DFT results

Formula; Space group; System; Functional; Remark; EA [eV]; experimental value
SnGe5; C2/m; (110) surface, 7.9 Å film, hydrogen-capped; GGA-PBE; -; 3.54; -
ZrOSe (100); #129; 3.6 Å thick; r2SCAN meta-GGA; -; 4.31; -
Cd4MgSSe4 (100); #44; 8.5 Å thick; PBE+D3; -; 3.93; -
3R-molybdenum diselenide; -; sheet, 3-layer stack; HSE06@PBE; doubtful; 3.75; -
CuPt-ordered Ga2PAs; R3m; (11-20) surface, 5.9 Å film; WC; -; 4.94; -
rock-salt RbBr; Fm-3m; (110) surface, 7.4 Å film; r2SCAN+D4; -; 1.27; -
Bi2ZnO6 (001); #136; 5.0 Å thick; GGA-PBE; -; 6.24; -
ordered Al0.2Sc0.8N (100); #87; 13.9 Å thick; GGA-PBEsol; -; 3.29; -
MgZnO2; Cm; (010) surface, 5.0 Å film; GGA-PBE; -; 3.53; -
alpha-quartz silica (0001); -; 5.5 Å thick; GGA-PBE; -; 4.65; SiO2 (phase not stated): electron affinity 0.9 eV
ScIn2Cu3O6; C2/m; (010) surface, 9.8 Å film; PW91; -; 3.68; -
ordered Sn0.5Ge0.5Se; #11; sheet, 2-layer stack; DFT-LDA; -; 4.34; -
BiSbTe3; #10; sheet, 1-layer slab; PBE+D3(BJ); -; 4.24; -
Si3H; -; sheet, outermost H replaced by F; WC; -; 5.76; -
HfSiO4 (hafnium silicate); #65; (010)-oriented surface, 13.0 Å thick; revTPSS; -; 5.65; -
AlBN2 (11-20); #156; 5.7 Å thick; HSEsol; -; 2.36; -
SnZnPAs (11-20); #160; 4.1 Å thick; GGA-PBE; -; 4.18; -
perovskite barium zirconium sulfide (100); #62; 14.2 Å thick; r2SCAN meta-GGA; -; 4.61; -
ordered In0.75Ga0.25Se; #6; sheet, 1-layer slab; revPBE+D3(BJ); doubtful; 4.31; -
ordered Sn0.5Ge0.5O2 (010); #14; 9.3 Å thick; HSE06 hybrid DFT; -; 5.98; -
TiO2 (titanium dioxide); -; (001) film, ca. 9 Å thick, outermost oxygen exchanged for sulfur; GGA-PBE; -; 5.50; -
Na2S; Fm-3m; (110) surface, 6.8 Å film; DFT-LDA; -; 2.74; -
ordered InTe0.5Se0.5; #8; sheet, 2-layer stack; optB88-vdW; doubtful; 4.44; -
ordered Zr0.5Ti0.5O2 (001); #13; 10.2 Å thick; GGA-PBEsol; -; 3.84; -
ordered InSe0.5S0.5; #164; sheet, 1-layer slab; PBE+D3(BJ)-ATM; doubtful; 4.59; -
Sr2TiSnO6; I4/m; (100) surface, 8.4 Å film; GGA-PBE; -; 3.73; -
BiSbSe3; #160; sheet, 1-layer slab; HSE06 hybrid DFT; doubtful; 4.77; -
ordered Mg0.25Zn0.75O (010); #38; 7.9 Å thick; GGA-PBE; -; 5.78; -
hexagonal diamond Si; P63/mmc; (10-10) surface, 9.9 Å film, hydrogen-capped; WC; -; 3.81; -
ordered Sc0.8In0.2N (110); #139; 6.8 Å thick; GGA-PBEsol; -; 2.93; -
Zn3S2Se (010); #44; 5.8 Å thick; HSE06@PBE; -; 3.34; -
Al2GaIn2P5 (11-20); #160; 6.0 Å thick; DFT-LDA; -; 5.06; -